DFT results

| formula | symmetry | system | functional | remark | result |
|---|---|---|---|---|---|
| SiH3N(CH3)2 adsorbed on Si-terminated tetragonal WSi2(112) | - | - | detailed balance with unit sticking on rev-vdW-DF2 | this method missed its lab check on binding energies | log10 of the desorption rate constant in s⁻¹ (200 °C) 5.0; log10 of the desorption rate constant in s⁻¹ (300 °C) 7.2; log10 of the desorption rate constant in s⁻¹ (400 °C) 8.7 |
| otherwise hydrogen-covered silicon (110) surface | - | reaction Al(CH3)3(g) → Al(CH3)2* + CH3* (dissociative adsorption) at two bonded surface atoms (bare Si and bare Si), 1.25 nm² supercell | HSE06-D3(BJ)//r2SCAN+rVV10 with a ωB97M-V cluster correction | not checked against measurements | adsorption energy before reaction (negative if bound) -0.83 eV; reaction energy (from the separated reactants to the product) -2.68 eV |
| α-SnO | - | point defect P<sub>Sn</sub> | DD-RSH-CAM | - | distance from the P atom to its nearest neighbour, O (charge +1) 1.61 Å; displacement of the P atom from the lattice site (charge +1) 0.62 Å |
| GaAs | F-43m, No. 216 | under [221] uniaxial tensile stress | r2SCAN | - | strain energy (at 15% tensile strain) 157.6 meV/atom; strain energy (at 17.5% tensile strain) 201.4 meV/atom; strain energy (at 20% tensile strain) 245.0 meV/atom |
| Ru(tmm)(CO)3 adsorbed on Ru(10-11) | - | tmm: trimethylenemethane | rev-vdW-DF2 | this method missed its lab check on binding energies | harmonic free energy of adsorption at 10 Pa (200 °C) -2.90 eV; harmonic free energy of adsorption at 10 Pa (300 °C) -2.59 eV; harmonic free energy of adsorption at 10 Pa (400 °C) -2.28 eV |
| amorphous indium gallium zinc oxide with an atomic ratio of In:Ga:Zn = 2:2:1 | - | In atom (bonded to 5 O and 1 H; to 5 O without the defect; 2.04 Å from the defect) at interstitial H (charge -1; as H on metal; nearest metals Ga at 1.8 Å, Zn at 1.9 Å, In at 2.0 Å, Ga at 3.3 Å and Zn at 3.7 Å) | r2SCAN | such values missed their lab check, which had only other elements; a learned potential made the glass; usually not the lowest form at this charge; the sign means little, as η is near 1 | quadrupole coupling C_Q of ¹¹⁵In 203 MHz; field-gradient asymmetry η 0.94 |
| amorphous In-Zn-O with In:Zn = 5:1 | - | In atom (with a share of the trapped electrons; neighbours O at 2.16, 2.22, 2.26, 2.26 and 2.34 Å; nearest metal Zn at 3.12 Å; 5.85 Å from the defect) at interstitial H (charge -1; as a hydroxyl; nearest metals In at 2.6 Å, In at 2.7 Å, In at 2.8 Å, In at 2.9 Å and In at 2.9 Å) | r2SCAN | not checked against measurements; a learned potential made the glass; it may ionize in a larger cell; metals trap two of the electrons, and in HSE06 such forms are almost never as stable as charge +1; includes a lasting rearrangement of the glass; without the cell's charged background, about 0.2 eV higher per unit of positive charge; with the core hole its sign may differ | initial-state In 1s binding-energy shift (relative to its element's mean in the defect-free film) 0.21 eV; initial-state In 1s binding-energy shift (relative to the same atom without the defect) 0.37 eV |
| rearranged form of amorphous SiO2 with F | - | one impact of a neutral 35 eV Ar atom, target at 0 K, bombarded at normal incidence, line of incidence 0.56 Å from F (1.4 Å below the surface) and 0.92 Å from Si (2.3 Å below), depth zero at the highest host atom, negative on the vacuum side | r2SCAN molecular dynamics | the total energy wasn't well conserved; one trajectory, not a mean; a learned potential made the glass | gain in potential energy (at 1 fs) -0.02 eV; gain in potential energy (at 6 fs) 0.13 eV; gain in potential energy (at 11 fs) 1.99 eV; gain in potential energy (at 16.5 fs) 10.51 eV; gain in potential energy (at 17.8 fs) 11.63 eV; gain in potential energy (at 24.5 fs) 6.33 eV |
| aqueous oxidation of the Si-Si bond of SiH2(OH)-SiH2CH3 (a cluster model of carbon-doped silicon) by peracetic acid | - | reactants plus 3 explicit H2O, etchant conc. 1 M, multistep oxidative route | ωB97M-V/C-PCM//B3LYP-D4 | this method missed its lab check; the change with temperature is unreliable | log10 of the Eyring rate per bond in s⁻¹ (80 °C, 1 mol/L of etchant) -1.5 |
| 3-layer stack of WSi2N4 in AbBcBbA BcCaCcB CbBaBbC stacking | - | stacking written from the bottom layer up, anion sites capitalized | optB86b-vdW | not checked against measurements | spacing between the facing atomic planes of layers 1 and 2 (from the bottom) 2.990 Å; spacing between the facing atomic planes of layers 2 and 3 (from the bottom) 2.886 Å |
| diamond (C) | - | point defect Ge<sub>C</sub>, charge 0, atom: C with 3 C at 1.51 Å and 1 Ge at 1.77 Å, 1.8 Å from the defect | PBEsol ΔSCF on r2SCAN geometries | such values missed their lab check; r2SCAN's shift here is over 25% off that measured for like bonds | core-level C 1s binding-energy shift (relative to the perfect crystal) -1.03 eV |
| α-Nb<sub>2</sub>C | Pnma, No. 62 | relaxed using the r2SCAN functional, b the shortest axis and a the longest | HSE06 | - | ballistic conductance per area (across the (111) plane) 0.188 ×10¹⁵ S/m² |
| Si<sub>2</sub>N<sub>2</sub>O | Cmc2<sub>1</sub>, No. 36 | point defect P<sub>Si</sub>, charge -2, spin 1/2, about C1 symmetry, nucleus: Si with 1 O at 1.62 Å and 3 N at 1.71 to 1.72 Å, 2.73 Å from the atom with the most spin | DD-PBE0 on HSE06 geometries | this charge is never the stable one | net spin on the atom (in its Voronoi cell) 0.009 electrons |
| gaseous HfMe(NMe2) | - | name: (dimethylamido)(methyl)hafnium | binary-encounter-Bethe (BEB) theory on Hartree-Fock orbitals with an ωB97M-V threshold | not checked against measurements; Hartree-Fock's electronic state may differ from DFT's; the spin-orbit correction may lower a closed shell slightly too much | total electron-impact ionization cross section at 50 eV 16.1 Å²; total electron-impact ionization cross section at 70 eV 16.5 Å²; total electron-impact ionization cross section at 100 eV 15.7 Å²; total electron-impact ionization cross section at 200 eV 12.1 Å²; total electron-impact ionization cross section at 500 eV 7.01 Å²; total electron-impact ionization cross section at 1000 eV 4.23 Å² |
| MoI4 adsorbed on Si-terminated tetragonal MoSi2(112) | - | - | detailed balance with unit sticking on rev-vdW-DF2 | this method missed its lab check on binding energies; some starts fell apart, so it may be short-lived | log10 of the desorption rate constant in s⁻¹ (200 °C) -17.4; log10 of the desorption rate constant in s⁻¹ (300 °C) -11.3; log10 of the desorption rate constant in s⁻¹ (400 °C) -6.9 |
| AlN (wurtzite), Ga content 4.17% and Y content 4.17% of cation sites | - | σ = 0, monodomain, single SQS configuration, Al<sub>44</sub>Ga<sub>2</sub>Y<sub>2</sub>N<sub>48</sub> | r2SCAN+rVV10 | this method missed its lab check | piezoelectric constant d33 5.8 pm/V; piezoelectric constant d31 -2.4 pm/V; piezoelectric constant d15 -3.1 pm/V; piezoelectric constant d33,f of a clamped film (along c) 4.32 pm/V |
| amorphous In-Ga-O with In:Ga = 3:1 | - | O atom (bonded to 2 In and 1 Ga; 3.00 Å from the defect) at an O vacancy holding one H (charge -1; as H on metal; the missing O was bonded to 4 In; nearest metals Ga at 1.6 Å, In at 2.2 Å, In at 2.3 Å, In at 2.6 Å and In at 3.7 Å) | LAK on r2SCAN geometries | such values missed their lab check; a learned potential made the glass; it may ionize in a larger cell; metals trap two of the electrons, and in HSE06 such forms are almost never as stable as charge +1 | quadrupole coupling C_Q of ¹⁷O 3.56 MHz |
| Si<sub>3</sub>N<sub>4</sub>/GaN system (polar GaN orientations) | - | Ga atom (bonded to 3 N at 1.90 to 1.93 Å; 1.9 Å from the defect's centre; 0.8 Å into the GaN from the interface at the Ga face (0001) of GaN) at an N vacancy (charge +1; 1.4 Å into the GaN from the interface at the Ga face (0001) of GaN) in a stack | HSE06 ΔSCF | atoms' shifts narrowly missed their lab check; one small model of the interface | core-level Ga 2p binding-energy shift (relative to the mean line inside the GaN without the defect) 0.61 eV |
| the reaction Ta(CH3O)(NH3)* → Ta(CH3O)* + NH3* on N-terminated ε-TaN(10-11) | - | - | RPBE//rev-vdW-DF2 | this method puts whole depositions too far uphill | reaction energy (each species adsorbed separately) -0.50 eV |
| diamond-cubic Ge | Fd-3m | C on Ge's site next to interstitial O, at the measured lattice, charge 0, atom: Ge with 1 O at 1.77 Å, 1 C at 2.05 Å and 2 Ge at 2.49 Å, 1.8 Å from the defect | r2SCAN | - | Bader charge of Ge (ground state) 0.91 e; change in the Bader charge of Ge (from the perfect crystal) 0.91 e |
| gaseous SeF⁻ | - | singlet, anion of: selenium monofluoride | ωB97X-D3(BJ) | - | Hirshfeld charge on the Se atom -0.68 e; Hirshfeld charge on the F atom -0.32 e |
| TiNi<sub>2</sub>Cu | Pmmn, No. 59 | in the setting with a < b | PBEsol | not checked against measurements | product ρλ of resistivity and mean free path (constant mean free path, along a) 8.91 ×10⁻¹⁶ Ω m²; product ρλ of resistivity and mean free path (constant mean free path, along b) 9.88 ×10⁻¹⁶ Ω m²; product ρλ of resistivity and mean free path (constant mean free path, along c) 22.2 ×10⁻¹⁶ Ω m²; product ρλ of resistivity and mean free path (constant mean free path, averaged over directions) 11.6 ×10⁻¹⁶ Ω m² |
| SiH3Me adsorbed on bare Cu(111) | - | undissociated, 1.14 molecules/nm² | r2SCAN+rVV10 | - | net Bader charge on the adsorbate -0.05 e; work function change on adsorption -0.60 eV |
| c-In<sub>2</sub>O<sub>3</sub> | - | point defect Sn<sub>In</sub>, In(S<sub>6</sub>) site, q = +1 | HSE06 | - | on-site force constant of Sn (softest direction) 17.8 eV/Å²; on-site force constant of Sn (intermediate direction) 27.4 eV/Å²; on-site force constant of Sn (stiffest direction) 27.4 eV/Å² |
| w-AlN | - | point defect Al<sub>N</sub>, charge +3, spin 1/2, about C1 symmetry, nucleus: Al with 4 N at 1.84 to 1.90 Å, 4.57 Å from the atom with the most spin | r2SCAN on HSE06 geometries | this charge is never the stable one | quadrupole coupling eQVzz/h of ²⁷Al -5.24 MHz; net spin on the atom (in its Voronoi cell) 0.008 electrons |
| cleavage of the Ti–O bond by NH<sub>3</sub> in water for the Ti(OH)<sub>3</sub>-OTi(OH)<sub>3</sub> cluster model of TiO<sub>2</sub> | - | pathway with the entering group first bound to the metal, at 1 M etchant with 3 more explicit waters | ωB97M-V/SMD//B3LYP-D4 | this method missed its lab check; includes the metal's uptake of water; the metal may hold too few waters; forms with a further bridge, which can be much lower, were left out | electronic energy of the reactant complex relative to the separated reactants -94.3 kJ/mol; electronic energy of the first transition state relative to the separated reactants (Ti-N forms) -50.9 kJ/mol; electronic energy of the first intermediate relative to the separated reactants (with the bond whole and a new group other than water on the metal) -94.9 kJ/mol; electronic energy of the second transition state relative to the separated reactants (H transfer) -44.3 kJ/mol; electronic energy of the second intermediate relative to the separated reactants (with the bond whole and a new group other than water on the metal) -60.8 kJ/mol; electronic energy of the third transition state relative to the separated reactants (Ti-O breaks) -37.9 kJ/mol |
| V_O+NH near the interface of amorphous Al<sub>2</sub>O<sub>3</sub> on amorphous InGa<sub>3</sub>Zn<sub>2</sub>O<sub>8</sub> | - | 0.7 Å deep in a-Al<sub>2</sub>O<sub>3</sub>, measured from interface 1 | r2SCAN | one site in one model; one charge is only metastable; the glass itself may hold the carrier; includes a wider rearrangement of the stack; the same calculation in HSE06 missed its lab check | transition level above valence band of amorphous InGa3Zn2O8 (+1/0) -0.37 eV |
| polar orthorhombic ZrO<sub>2</sub> doped with 6.25% Ce (cation-site basis), dopant-ordered by filling adjacent cation planes perpendicular to the Pca2_1 c axis in turn | - | cell and ions relaxed to zero stress, Zr<sub>30</sub>Ce<sub>2</sub>O<sub>64</sub> cell, single-domain state, 1 along the long axis, 3 along P measured from the fluorite phase | PBEsol | not checked against measurements | piezoelectric constant d33 -3.0 pm/V; piezoelectric constant d31 -2.0 pm/V; piezoelectric constant d32 -3.3 pm/V; piezoelectric constant d15 -2.6 pm/V; piezoelectric constant d24 9.8 pm/V; piezoelectric constant d33,f of a clamped film (along c) -4.81 pm/V |
| Au<sub>2</sub>PbP<sub>2</sub> | Cmcm, No. 63 | r2SCAN-optimized geometry with lattice parameters a < c < b | HSE06 + Boltzmann transport with a constant mean free path | not checked against measurements | transverse orbital magnetoresistance Δρ/ρ (averaged over three axes, with field times mean free path at 100 T nm) 1.7 %; transverse orbital magnetoresistance Δρ/ρ (averaged over three axes, with field times mean free path at 1000 T nm) 39 %; longitudinal orbital magnetoresistance Δρ/ρ (averaged over three axes, with field times mean free path at 100 T nm) 0.66 %; longitudinal orbital magnetoresistance Δρ/ρ (averaged over three axes, with field times mean free path at 1000 T nm) 12 % |
| RuAl(110) (clean surface) | - | surface Ru atom (bonded to 6 Al and 4 Ru, and to 2 C of the adsorbate; 0.2 Å above the adsorbate-free surface's top heavy atom) beside reacted MgCp2 (split into C5H5Mg (on Al and Ru) and C5H5 (on Ru)), 1.00 nm⁻² coverage | PBEsol ΔSCF on r2SCAN+rVV10 geometries | its lab check passed, but had no case like this; other products may be lower | core-level Ru 3d5/2 binding-energy shift (relative to the substrate's own line) 0.29 eV |
| perovskite SrHfO3 with 1 Y for Hf and 1 F for O in 8 formula units | - | lowest arrangement found, stress-free, space group P1 | r2SCAN+rVV10 | not checked against measurements | mean bond length of Sr 2.667 Å; shortest bond of Sr 2.454 Å; effective coordination number of Sr 7.7; largest displacement of Sr from its ideal site 0.21 Å; mean bond length of Hf 2.081 Å; shortest bond of Hf 1.947 Å |
| gaseous AuMe(PH3) | - | name: methyl(phosphine)gold | ωB97M-V without VV10//ωB97X-D3(BJ) | - | dipole moment 4.55 D |